| Compound | Space group | Case | Theory | Remark | Formation energy [eV] |
|---|---|---|---|---|---|
| monoclinic In2Ga4BP7 | Cm | neutral Ga antisite on the In site (GaIn) (site 1 of 2), pure-element reservoirs, 28-atom supercell | HSE06 hybrid DFT | doubtful: it includes the strain energy of another functional's geometry | -0.51 |
| hexagonal BeY3CrS7 | P63 | neutral vacancy on the S sublattice (VS) (site 3 of 3), pure-element reservoirs, 24-atom supercell | SevenNet-0 (machine-learned potential) | not the ground state | 2.30 |
| In3Ga4AsSb6 | Cm | neutral In-on-Sb antisite (site 1 of 6), 42-atom cell, from the pure elements | vdW-DF-cx | doubtful: it includes the strain energy of another functional's geometry | 1.30 |
| Cd3Hg4ZnS8 | Pm | neutral Cu interstitial, 32-atom cell, from the pure elements | r2SCAN meta-GGA | - | 1.49 |
| cubic MgRuIrGe | F-43m | neutral vacancy on the Ge sublattice (VGe), pure-element reservoirs, 32-atom supercell | DFT (PBEsol) | - | 4.89 |
| SrAu10Zn2 | P-1 | neutral Au vacancy (site 3 of 6), 26-atom cell, from the pure elements | DFT-LDA | doubtful: it includes the strain energy of another functional's geometry | 1.76 |
| orthorhombic Ta2NbN3 | Amm2 | neutral Ta antisite on the Nb site (TaNb), pure-element reservoirs, 30-atom supercell | vdW-DF | doubtful: it includes the strain energy of another functional's geometry | 0.00 |
| tetragonal Sr2Pd4AuGa3 | P-4m2 | neutral vacancy on the Sr sublattice (VSr), pure-element reservoirs, 30-atom supercell | DFT (PBEsol) | - | 3.53 |
| Mg2CdZnO4 | Pm | neutral Cd vacancy (site 2 of 2), 32-atom cell, from the pure elements | MACE-MPA-0 (machine-learned potential) | - | 3.67 |
| trigonal Cs2LiMnH6 | P-3 | neutral Mn self-interstitial (Mn_i), pure-element reservoirs, 30-atom supercell | r2SCAN meta-GGA | - | 2.10 |
| tetragonal Zr2PtGe2 | P4/mbm | neutral Pt antisite on the Ge site (PtGe), pure-element reservoirs, 30-atom supercell | PET-OMAD-S (machine-learned potential) | - | -0.16 |
| tetragonal Ca2Pt3AuGe4 | P-4m2 | neutral Au self-interstitial (Au_i), pure-element reservoirs, 30-atom supercell | PET-OMAD-S (machine-learned potential) | - | 1.59 |
| monoclinic Ga7P4AsSb2 | Cm | neutral vacancy on the Ga sublattice (VGa) (site 2 of 7), pure-element reservoirs, 28-atom supercell | PET-OMat-S (machine-learned potential) | - | 3.38 |
| monoclinic BaFeNiP2 | C2 | neutral vacancy on the Ba sublattice (VBa), pure-element reservoirs, 30-atom supercell | HSE06 hybrid DFT | doubtful: it includes the strain energy of another functional's geometry | 3.11 |
| NbCu2 | P63/mmc | neutral Cu vacancy (site 1 of 2), 36-atom cell, Cu-rich | HSE06 hybrid DFT | doubtful: it includes the strain energy of another functional's geometry | 1.28 |
| triclinic Ta3As | P1 | neutral As self-interstitial (As_i), 32-atom supercell, As-rich conditions | PET-OMAD-S (machine-learned potential) | - | 3.34 |
| orthorhombic Co7Ni5 | Pmm2 | neutral vacancy on the Co sublattice (VCo) (site 2 of 5), 36-atom supercell, Co-rich conditions | MACE-MPA-0 (machine-learned potential) | - | 1.75 |
| TaRhZn2 | P4mm | neutral Zn-on-Rh antisite, 32-atom cell, from the pure elements | PET-MAD-S 1.6 (machine-learned potential) | - | 0.96 |
| cubic Sr2TiTaO6 | Fm-3m | neutral vacancy on the Ti sublattice (VTi), pure-element reservoirs, 40-atom supercell | DFT (PBEsol) | - | 5.24 |
| GaAl5 | P-3m1 | neutral Ga-on-Al antisite (site 1 of 3), 24-atom cell, Ga-rich | DFT (PBEsol) | - | 0.10 |
| Ta2WSi2 | P4/mbm | neutral Ta-on-W antisite, 30-atom cell, from the pure elements | HSE06 hybrid DFT | doubtful: it includes the strain energy of another functional's geometry | -0.83 |
| rhombohedral Mg3Ag4Al | R-3m | neutral Mg antisite on the Al site (MgAl), pure-element reservoirs, 32-atom supercell | r2SCAN meta-GGA | - | -0.16 |
| orthorhombic InAl3N4 | Amm2 | neutral vacancy on the Al sublattice (VAl) (site 2 of 2), pure-element reservoirs, 32-atom supercell | DFT-LDA | doubtful: it includes the strain energy of another functional's geometry | 9.12 |
| In3Ga3As4Sb2 | Pm | neutral As vacancy (site 3 of 4), 24-atom cell, from the pure elements | BEEF-vdW | - | 1.74 |
| monoclinic LaPd6Cu6 | C2/m | neutral vacancy on the Pd sublattice (VPd) (site 3 of 3), pure-element reservoirs, 26-atom supercell | PET-MAD-S 1.6 (machine-learned potential) | - | 1.70 |
| cubic Pt7Al | Fm-3m | neutral vacancy on the Pt sublattice (VPt) (next to 12 Pt), 32-atom supercell, Al-rich conditions | rSCAN | doubtful: it includes the strain energy of another functional's geometry | 0.75 |
| monoclinic Ag3Ni3TeO8 | C2/m | neutral Ni antisite on the Ag site (NiAg) (site 1 of 2), pure-element reservoirs, 30-atom supercell | r2SCAN meta-GGA | - | 0.14 |
| ZrSHBr | - | neutral vacancy on the Zr sublattice (VZr) in a sheet, pure-element reservoirs, 48-atom supercell | r²SCAN+rVV10 | - | 6.05 |
| CrPt6Cu | Fm-3m | neutral Cr-on-Cu antisite, 32-atom cell, from the pure elements | AM05 | doubtful: it includes the strain energy of another functional's geometry | -0.75 |
| HfPt4S4Se6 | C2/m | neutral Se vacancy (site 1 of 3), 30-atom cell, from the pure elements | HSE06+D3(BJ) | doubtful: it includes the strain energy of another functional's geometry | 2.71 |
| trigonal Sc2In3Ga3N8 | P3m1 | neutral vacancy on the In sublattice (VIn) (site 3 of 3), pure-element reservoirs, 48-atom supercell | DFT (PBEsol) | - | 6.56 |
| Ti5Ta5W2 | C2/m | neutral W-on-Ta antisite (site 3 of 3), 36-atom cell, from the pure elements | DFT (PBEsol) | - | -0.24 |